First-principles data

Zr3MoN4 [P-6m2], Ti_Zr defect (site 2 of 2), 1 in 12
functional: DFT-PBE
lattice parameter a: 3.093 Å
c-axis length: 11.04 Å
average bond length at the dopant site (6 nearest neighbors): 2.217 Å
lattice volume change on a per-atom basis: -1.280 %

Al3B2P2As3 [R3m], Si substituting for P (next to 1 B), 1 in 6
functional: DFT-PBE
remark: doubtful
net spin magnetization integrated over the cell: 0.197 μ_B
highest spin moment of any atom: 0.023 μ_B

MoReS2Te2 [Imm2]
functional: rev-vdW-DF2
density of states N(E) averaged over approximately E_F ± 0.4 eV: 0.408 states/eV per atom

Al2InGa3P6 [Cm]
functional: DFT-PBE
remark: doubtful: it includes the strain energy of another functional's geometry
E_form: -0.31 eV/atom

LiFeP [P4/nmm], Se substituting for P, 1 in 8
functional: DFT-PBEsol
lattice parameter a: 3.680 Å
c-axis length: 5.862 Å
average bond length at the dopant site (4 nearest neighbors): 2.296 Å
lattice volume change on a per-atom basis: 1.005 %

Al4TeSeS2 [P3m1], Si substituting for Al (site 3 of 4), 1 in 16
functional: PBE+D3(BJ)
computed energy separation between the highest filled and lowest empty states: 0.000 eV

La2CoNi (11-20) [R3m], 8.1 Å film
functional: DFT-PBE
remark: doubtful: the cell's symmetry or starting geometry may have kept it from a lower structure
density of states N(E) averaged over approximately E_F ± 0.2 eV: 0.763 states/eV per atom

hcp titanium (11-20), 4.4 Å film
functional: DFT-PBEsol
work function: 2.63 eV
experiment: Ti (P63/mmc): work function = 4.33 eV (approximate)

BaSrZr2O6 [I-42m]
functional: SevenNet-0 (machine-learned potential)
E_form: -3.26 eV/atom

NaSnP [P63mc], neutral P-on-Sn antisite, 24-atom cell
functional: DFT (LDA)
average outward breathing displacement of the defect's nearest neighbours: -0.200 Å
max. displacement of host atoms: 0.201 Å

O1-nickel dioxide [P-3m1], free-standing 2D crystal, 1 layer
functional: DFT-r2SCAN
VBM depth below vacuum: 8.84 eV

SnSb2Te4 [R-3m], free-standing 2D crystal, 2 layers
functional: rVV10
EA: 4.55 eV

cuprite-type argentous oxide (111), 10.9 Å film
functional: HSEsol
computed bandgap energy: 1.48 eV
experiment: bulk Ag2O (Pn-3m): band gap = 1.2 eV (approximate value)

ordered Zr0.5Ti0.5O2 (001) [P2/c], 7.6 Å film
functional: DFT-r2SCAN
γ_surf: 1.17 J/m²

MgGa2GeN4 [I-4], Zn substituting for Ga (site 2 of 2), 1 in 10
functional: vdW-DF-cx
remark: doubtful: a missing or small moment may come from starting with too little spin, or none
net spin magnetization integrated over the cell: 0.000 μ_B
highest spin moment of any atom: 0.000 μ_B

β-Mg2P2O7 [C2/m], (110) surface, 15.0 Å film
functional: HSE06@PBE
computed bandgap energy: 6.83 eV